Calculated properties

Compound  Space group  Case  Method  Remark  Result
gas-phase dissociative ionization e⁻ + nBuSH → CH2CH2SH⁺ (rearranged) + C2H5 + 2 e⁻  -  parent molecule: 1-butanethiol  B2GP-PLYP-D3(BJ)//ωB97X-D3(BJ)  not checked against measurements  0 K thermochemical threshold energy 10.28 eV
pair of neutral Cu and Ba atoms in vacuum  -  lowest state identified, atoms colliding head-on, vs. initial relative kinetic energy  scalar-relativistic PBE0  not checked against measurements  turning-point distance for a collision energy of 1 eV 2.042 Å; turning-point distance for a collision energy of 3 eV 1.877 Å; turning-point distance for a collision energy of 10 eV 1.623 Å; turning-point distance for a collision energy of 30 eV 1.373 Å; turning-point distance for a collision energy of 100 eV 1.099 Å; turning-point distance for a collision energy of 300 eV 0.874 Å
MoI₄ on a tetragonal MoSi₂(110) surface terminated by both Mo and Si atoms  -  -  detailed balance with unit sticking on r²SCAN+rVV10//rev-vdW-DF2  the same calculation in rev-vdW-DF2 missed its lab check on binding energies  base-10 logarithm of the desorption rate constant in s⁻¹ at 200 °C -45.3; base-10 logarithm of the desorption rate constant in s⁻¹ at 300 °C -34.1; base-10 logarithm of the desorption rate constant in s⁻¹ at 400 °C -26.3
TiRu  Pm-3m  Cu diffusion via vacancies, occupying the Ru lattice site, associated with a missing Ru atom  r2SCAN  this method missed its lab check; an upper bound  activation energy of diffusion at a fixed vacancy concentration 4.02 eV
second transition state in the aqueous cleavage of the Si-C bond of Si(OH)3-C≡CH (a cluster model of a low-k film, as made or after a plasma) by F⁻  -  3 further explicit waters, etchant at 1 mol/L, associative path; at this point: Si-C breaks  ωB97M-V/SMD//B3LYP-D4  -  Si(central)–C(leaving) Wiberg index 0.20; IAO-derived charge of the silicon center 1.93 e; IAO partial charge of the leaving carbon atom -0.56 e
gas-phase reaction PF3 + NH3 → PF2(NH2) + HF  -  -  r²SCAN-D4//PBE0-D3(BJ)  not checked against measurements; the barrier from the reactants' complex may be much higher  one-step activation enthalpy at 298 K relative to the separated reactants 96.4 kJ/mol
W (wolfram)  Im-3m  sheared along [-1-11] on the (112) plane with hydrostatic pressure held at 8 GPa, remaining stresses relaxed, stress and strain referenced to the hydrostatically compressed crystal  r2SCAN  -  enthalpy of deformation (19.2% strain in shear) 253.3 meV atom⁻¹; enthalpy of deformation (21% strain in shear) 287.3 meV atom⁻¹
organosilicate glass (SiCOH) with one methyl group to each Si (modelled as Si22C22O33H66)  -  reaction Si-CH3 + HCl → Si-Cl + CH4 of one molecule with one Si-CH3 bond, at one 1.85 Å bond picked for a low product, with the attacked Si bonded to 2 O and 2 C, and the leaving C to 3 H and 1 Si at angles of 110°, 111° and 112° to the bond  r²SCAN on r²SCAN+rVV10 geometries  the same calculation in r2SCAN+rVV10 missed its lab check on reaction energies; the glass is a bond-switching model  reaction energy ΔE (from the isolated molecule and bare glass, byproduct released as gas, negative if favorable) -1.25 eV
Ir(111)-(2×2) with 0.25 ML of O in fcc sites  -  Cl atom (bonded to W; Cl-W 2.26 Å; one of 2 alike) of intact adsorbed WCl5, adsorbate coverage of 0.98 per nm²  r²SCAN ΔSCF on r²SCAN+rVV10 geometries  its lab check passed, but had no case like this; a bond of the surface opens  Fermi-referenced Cl 2p3/2 XPS binding energy calibrated to a single measured peak 198.05 eV
polar orthorhombic (Pca21) ZrO2 with La on 6.25% of the cation sites and Mo on 3.12% of the cation sites  -  stress-free, one quasi-random Zr29La2MoO64 cell  PBEsol  not checked against measurements  a-axis lattice parameter 5.287 Å; lattice constant b 5.091 Å; lattice parameter c 5.108 Å
gas-phase dissociation Hdmap → dmap + H  -  parent molecule: 1-dimethylamino-2-propanol, dmap: 1-dimethylamino-2-propoxyl radical  PBE0-D3(BJ)//ωB97X-D3(BJ)  not checked against measurements  D_0 4.21 eV
WCl₅ on the bare TiN(100) surface  -  associative (non-dissociative) adsorption at 0.86 nm⁻²  rev-vdW-DF2  -  closest bonding distance of adsorbate W to surface N 2.13 Å
the aqueous cleavage of the Si-Si bond of Si(SiH3)(SnH3)(OH)-SiH3 (a cluster model of SiGeSn) by OH⁻  -  3 further explicit waters, etchant at 1 mol/L, associative path  ωB97M-V/C-PCM//B3LYP-D4  this method missed its lab check; in ωB97M-V/SMD it lies below a neighboring minimum, so is no barrier from that side  G_rel of the second TS (Si–Si bond rupture, 25 °C, zero at the isolated reactants) 7.4 kJ/mol
Mo(PF₂)₂(PF₃)₃* → Mo(PF₂)₂(PF₃)₂* + PF₃* on Mo(110)  -  -  RPBE//rev-vdW-DF2  a bond is so stretched that an adsorbate may be little more than its pieces; the barrier may be too low, as DFT didn't follow the whole path  forward activation barrier from the adsorbed reactant 0.20 eV
amorphous indium gallium zinc oxide with an atomic ratio of In:Ga:Zn = 2:3:1  -  O atom (bonded to 1 In, 1 Ga and 2 Zn; 3.76 Å from the defect) at interstitial H (charge +1; as a hydroxyl; nearest metals Ga at 2.4 Å, Ga at 2.7 Å, In at 2.7 Å, Zn at 2.8 Å and Ga at 2.9 Å)  r2SCAN  such values missed their lab check; a learned potential made the glass  ¹⁷O quadrupole coupling constant (C_Q) 2.87 MHz; quadrupolar asymmetry parameter ηQ 0.80
a-Si₃N₄ with an areal density of 4.3 per nm² for NH₂ and 4.3 per nm² for NH  -  reaction N-H* + HfCp2Me2 → N-Hf(C5H5)2Me* + CH4 (HfCp2Me2 = bis(cyclopentadienyl)dimethylhafnium), in-plane cell area 1.16 nm², pressure of the gas 10 Pa  transition-state theory on optB88-vdW//r²SCAN+rVV10  r2SCAN+rVV10 missed its lab check on sticking probabilities; its edge-sharing tetrahedra may be unusually reactive; one patch of a glass that a learned potential made; the slab has a lower form  log10 of the site-normalized net reaction rate in s⁻¹ at 150 °C, with competing channels neglected -2.8; log10 of the site-normalized net reaction rate in s⁻¹ at 250 °C, with competing channels neglected -2.9; log10 of the site-normalized net reaction rate in s⁻¹ at 350 °C, with competing channels neglected -2.9; log10 of the site-normalized net reaction rate in s⁻¹ at 450 °C, with competing channels neglected -2.9